DFT results

compound	symmetry	case	method	result	experiment
AuAg2Ge2Si3P6	I-42m	temperature: 300	DFT-r2SCAN	lattice contribution to the c-axis thermal conductivity at 300 K from Boltzmann transport theory at the r2SCAN level 0.75 W/mK	-
Be2B2O5	Imm2	temperature: 300	DFT-r2SCAN	lattice contribution to the c-axis thermal conductivity at 300 K from Boltzmann transport theory at the r2SCAN level 51.92 W/mK	-
Mg2HgCdS4	P-42m	temperature: 300	DFT-r2SCAN	lattice contribution to the c-axis thermal conductivity at 300 K from Boltzmann transport theory at the r2SCAN level 2.40 W/mK	-
CdMg11O12	P-3m1	temperature: 300	DFT-r2SCAN	lattice contribution to the c-axis thermal conductivity at 300 K from Boltzmann transport theory at the r2SCAN level 10.23 W/mK	-
GaGe4As	P3m1	temperature: 300	r2SCAN+rVV10	lattice contribution to the c-axis thermal conductivity at 300 K from Boltzmann transport theory at the r2SCAN level 41.36 W/mK; increase in lattice thermal conductivity on isotopic purification at 300 K (dispersion-corrected r2SCAN) 8.4 %	-
Nb3CuO8	P-1	temperature: 300	DFT-r2SCAN	lattice contribution to the c-axis thermal conductivity at 300 K from Boltzmann transport theory at the r2SCAN level 2.65 W/mK	-
Cu2GaAlO4	R-3m	temperature: 300	DFT-r2SCAN	lattice contribution to the c-axis thermal conductivity at 300 K from Boltzmann transport theory at the r2SCAN level 63.66 W/mK	-
Al2BeSiO6	P-1	temperature: 300	DFT-r2SCAN	lattice contribution to the c-axis thermal conductivity at 300 K from Boltzmann transport theory at the r2SCAN level 32.51 W/mK	-
Be4Pb2O7	P6_3mc	temperature: 300	DFT-r2SCAN	lattice contribution to the c-axis thermal conductivity at 300 K from Boltzmann transport theory at the r2SCAN level 1.95 W/mK	-
Li2CaO2	P-3m1	temperature: 300, grain: 20	DFT-r2SCAN	lattice contribution to the c-axis thermal conductivity at 300 K from Boltzmann transport theory at the r2SCAN level 8.34 W/mK	-
Mg7CdO8	R-3m	temperature: 300	DFT-r2SCAN	lattice contribution to the c-axis thermal conductivity at 300 K from Boltzmann transport theory at the r2SCAN level 8.59 W/mK	-
CaCdSi	F-43m	temperature: 300	r2SCAN+rVV10	lattice contribution to the c-axis thermal conductivity at 300 K from Boltzmann transport theory at the r2SCAN level 4.38 W/mK	-
wulfenite (lead molybdate)	I4_1/a	temperature: 300	DFT-r2SCAN	lattice contribution to the c-axis thermal conductivity at 300 K from Boltzmann transport theory at the r2SCAN level 1.19 W/mK	thermal conductivity 1.5 W/(m K) (along c)
AgBa8P5	I-4	temperature: 300	r2SCAN+rVV10	lattice contribution to the c-axis thermal conductivity at 300 K from Boltzmann transport theory at the r2SCAN level 1.15 W/mK	-
TlAuGeTe3	I422	-	DFT-r2SCAN	lattice contribution to the c-axis thermal conductivity at 300 K from Boltzmann transport theory at the r2SCAN level 0.30 W/mK; thermal-conductivity-weighted median phonon mean free path at 300 K from r2SCAN BTE calculations 13.4 nm; average LTC at 300 K excluding isotope scattering, from r2SCAN Boltzmann transport calculations 0.28 W/mK; four-phonon contribution to the total scattering rate of heat-carrying phonons at 300 K (BTE, r2SCAN) 15.0 %; largest principal value of the r2SCAN BTE lattice thermal conductivity tensor at 300 K 0.30 W/mK	-
chalcopyrite silver indium telluride	-	temperature: 300	r2SCAN+rVV10	lattice contribution to the c-axis thermal conductivity at 300 K from Boltzmann transport theory at the r2SCAN level 1.68 W/mK	thermal conductivity 1.55 W/(m K) (chalcopyrite)
orthorhombic tungsten dioxide	-	temperature: 300	DFT-r2SCAN	lattice contribution to the c-axis thermal conductivity at 300 K from Boltzmann transport theory at the r2SCAN level 20.85 W/mK	-
HfGa2S4	P3m1	temperature: 300	r2SCAN+rVV10	lattice contribution to the c-axis thermal conductivity at 300 K from Boltzmann transport theory at the r2SCAN level 0.97 W/mK	-
Sn6Zn7Cs4Sb10	R3c	temperature: 300	DFT-r2SCAN	lattice contribution to the c-axis thermal conductivity at 300 K from Boltzmann transport theory at the r2SCAN level 1.24 W/mK	-
ZnBeTe2	I-42d	temperature: 300	DFT-r2SCAN	lattice contribution to the c-axis thermal conductivity at 300 K from Boltzmann transport theory at the r2SCAN level 15.10 W/mK	-
InS (indium monosulfide)	Pbca	temperature: 300	DFT-r2SCAN	lattice contribution to the c-axis thermal conductivity at 300 K from Boltzmann transport theory at the r2SCAN level 7.09 W/mK	-
VCs3Te3Se	Pnma	temperature: 300	r2SCAN+rVV10	lattice contribution to the c-axis thermal conductivity at 300 K from Boltzmann transport theory at the r2SCAN level 0.19 W/mK	-
IrInS3	I4_1/amd	temperature: 300	r2SCAN+rVV10	lattice contribution to the c-axis thermal conductivity at 300 K from Boltzmann transport theory at the r2SCAN level 5.95 W/mK	-
La3Au3BiSb3	R3c	temperature: 300	DFT-r2SCAN	lattice contribution to the c-axis thermal conductivity at 300 K from Boltzmann transport theory at the r2SCAN level 1.53 W/mK	-
SnCdAg2Te4	I-4	temperature: 300	DFT-r2SCAN	lattice contribution to the c-axis thermal conductivity at 300 K from Boltzmann transport theory at the r2SCAN level 1.49 W/mK	-
thallium indium disulfide-III	-	temperature: 300	DFT-r2SCAN	lattice contribution to the c-axis thermal conductivity at 300 K from Boltzmann transport theory at the r2SCAN level 0.93 W/mK	-
ordered Mg0.75Zn0.25O	Pm-3m	temperature: 300	DFT-r2SCAN	lattice contribution to the c-axis thermal conductivity at 300 K from Boltzmann transport theory at the r2SCAN level 22.72 W/mK	-
GaCdHg2CuTe5	C222_1	temperature: 300	r2SCAN+rVV10	lattice contribution to the c-axis thermal conductivity at 300 K from Boltzmann transport theory at the r2SCAN level 0.91 W/mK	-
AuCsSiP2	Cmme	temperature: 300	DFT-r2SCAN	lattice contribution to the c-axis thermal conductivity at 300 K from Boltzmann transport theory at the r2SCAN level 2.00 W/mK	-
Be6Al6C3Se5S4	P-4m2	temperature: 300	DFT-r2SCAN	lattice contribution to the c-axis thermal conductivity at 300 K from Boltzmann transport theory at the r2SCAN level 19.43 W/mK; relative increase in r²SCAN κ_lat at T = 300 K on removing phonon-isotope scattering 26.1 %	-
HfEr2SeS4	Pnma	temperature: 300	DFT-r2SCAN	lattice contribution to the c-axis thermal conductivity at 300 K from Boltzmann transport theory at the r2SCAN level 3.53 W/mK	-
Ga12ZnO19	R-3	temperature: 300	DFT-r2SCAN	lattice contribution to the c-axis thermal conductivity at 300 K from Boltzmann transport theory at the r2SCAN level 7.28 W/mK	-